Si substituting for Ge (5-fold site) in Na2Cu3Ge4O12 in P-1 (1 in 8) was studied in HSE (remark: not the ground state), where its total magnetization of the cell equals 6 Bohr magnetons and its maximum spin magnetic moment on a single atom equals 0.779 Bohr magnetons.